rhombohedral HfBiTe (R$\bar{3}$m), two-dimensional structure, 2 layers by rev-vdW-DF2 → theoretical E$_g$ 0.00 eV
monoclinic YScIn$_2$N$_4$ (C2/m), neutral Sc$_{\mathrm{In}}$ defect (site 2 of 2), 32-atom cell, from the pure elements by DFT-HSE06 (remark: doubtful: it includes the strain energy of another functional's geometry) → formation enthalpy -4.47 eV
B20 TcSi, Pb$_{\mathrm{Si}}$ defect, 1 in 16 by optB86b-vdW (remark: doubtful: it includes the strain energy of another functional's geometry) → substitution energy E$_{sub}$ 3.43 eV
trigonal Cd$_2$Hg$_3$ZnSe$_6$ (P3m1) by DFT-r2SCAN → cell parameter a 4.290 Å, unit-cell parameter c 21.20 Å
Fe3PdNi4 (Pmma) by DFT (LDA) → average DOS within approximately ±0.4 eV of the Fermi level 0.891 states/eV per atom, spin polarization near the Fermi level -51.95 %, largest atomic spin magnetic moment 2.824 μ_B
tetragonal CuMn$_2$S$_4$ (I4$_1$/amd), Co$_{\mathrm{Mn}}$ defect, 1 in 8 by DFT-PBEsol → average DOS within approximately ±0.4 eV of the Fermi level 0.467 states/eV per atom, spin polarization near the Fermi level -48.30 %, net magnetic moment of the simulation cell (spin only) 17.77 μ_B, largest atomic spin magnetic moment 2.439 μ_B
rhombohedral Rb$_5$CuBiSb (R3m) by AM05 → hole effective mass (harmonic mean over directions) 1.094 mₑ, E$_{mix}$ (ref. Rb$_5$CuSb$_2$ and Rb$_5$CuBi$_2$, both R$\bar{3}$m) 0.593 meV per atom
hexagonal V$_2$TaMoS$_8$ (P$\bar{6}$m2), Cl$_{\mathrm{S}}$ defect (site 4 of 4), 1 in 24 by HSE06+D3(BJ) → average DOS within approximately ±0.4 eV of the Fermi level 0.141 states/eV per atom, spin polarization near the Fermi level -15.38 %, net magnetic moment of the simulation cell (spin only) 6.633 μ_B, largest atomic spin magnetic moment 1.050 μ_B